Calculated properties

Ba3Zr2O7 [I4/mmm] by DFT-HSE06 → calculated band gap 4.7 eV